Calculated properties

## AlSb (space group F-43m), N on Sb's site, neutral
r²SCAN + T-matrix results
remark: not checked against measurements
lowest resonant phonon-scattering frequency (sharp or broad, from the scattering phase shifts): 3.2 THz

## zinc-blende GeSi (space group No. 216), Au at the Ge position (Au_Ge), ordered model, q = -1
HSE06 (partly with r²SCAN force constants) + T-matrix results
remark: not checked against measurements; rough, as its electronic state depends on the k-points; the real, disordered material conducts heat much less well; the force constants are rough
lowest resonant phonon-scattering frequency (sharp or broad, from the scattering phase shifts): 1.7 THz

## β-Ga2O3 (space group C2/m), vacancy on O's site, fourfold O site, charge +2
PBEsol (partly with r²SCAN force constants) + T-matrix results
remark: not checked against measurements; the defect's scattering is probably a little low; a charged defect's resonance can depend on the cell's size; a lower structure may have been missed; this charge state may not be the stable one
lowest resonant phonon-scattering frequency (sharp or broad, from the scattering phase shifts): 3.1 THz

## periclase (MgO), S at the O position (S_O), neutral charge state
HSE06 (partly with r²SCAN force constants) + T-matrix results
remark: not checked against measurements
lowest resonant phonon-scattering frequency (sharp or broad, from the scattering phase shifts): 6.9 THz

## wurtzite GaN (space group No. 186), Nb at the Ga position (Nb_Ga), net charge: +1, unpaired electrons: 1
PBEsol (partly with r²SCAN force constants) + T-matrix results
remark: not checked against measurements; the defect's scattering is probably a little low; a charged defect's resonance can depend on the cell's size; leaves out scattering by the defect's spin or reorientation; from a small supercell, whose images affect the defect strongly; sensitive to a small gap between the defect's levels
lowest resonant phonon-scattering frequency (sharp or broad, from the scattering phase shifts): 2.4 THz

## bixbyite In2O3 (space group No. 206), Sb at the In position (Sb_In), indium site of S6 point symmetry, defect with charge +2 e
HSE06 (partly with r²SCAN force constants) + T-matrix results
remark: not checked against measurements; the defect's scattering is probably a little low; a charged defect's resonance can depend on the cell's size
lowest resonant phonon-scattering frequency (sharp or broad, from the scattering phase shifts): 3.8 THz

## m-HfO2, B at the Hf position (B_Hf), net charge +3, off-centre B in the optimised geometry, akin to an interstitial with an adjacent vacancy
HSE06 (partly with r²SCAN force constants) + T-matrix results
remark: not checked against measurements; the defect's scattering is probably a little low; a charged defect's resonance can depend on the cell's size; the host's anharmonic force constants fit less well than usual
lowest resonant phonon-scattering frequency (sharp or broad, from the scattering phase shifts): 4.5 THz

## β-CSi, Y at the C position (Y_C), q = +3, with off-site relaxation of the yttrium atom
r²SCAN + T-matrix results
remark: not checked against measurements; the defect's scattering is probably a little low; a charged defect's resonance can depend on the cell's size
lowest resonant phonon-scattering frequency (sharp or broad, from the scattering phase shifts): 2.8 THz